compound & system & theory & remark & binding constant expressed as log10 K at 25 °C \\
\hline
[Zn(H2O)6]²⁺(aq) + C3H4N2(aq) ⇌ [Zn(C3H4N2)(H2O)5]²⁺(aq) + H2O & ligand, in any protonation state: imidazole & r2SCAN-D4/SMD//B3LYP-D4 with 12 explicit outer waters & the same calculation in ωB97M-V/SMD missed its lab check; the method's mean absolute error on like measurements is 1.9 log units & 3.5 \\
anation of [Al(H2O)6]³⁺ by H2PO2⁻ in aqueous medium to yield [Al(H2PO2)(H2O)5]²⁺ and H2O & ligand, in any protonation state: hypophosphite & r2SCAN-D4/SMD//B3LYP-D4 with 12 explicit outer waters & the same calculation in ωB97M-V/SMD missed its lab check; the method's mean absolute error on like measurements is 1.9 log units & 3.8 \\